First-principles data

compound & system & method & maximum power factor per unit relaxation time (PF/τ) at 300 K [×10¹⁰ W/(m K² s)] & maximum power factor per unit relaxation time (PF/τ) at 600 K [×10¹⁰ W/(m K² s)] & maximum power factor per unit relaxation time (PF/τ) at 900 K [×10¹⁰ W/(m K² s)] \\
\hline
M-fergusonite NbLuO4 & conduction electrons & HSE06 with spin–orbit coupling & 21 & 39 & 42 \\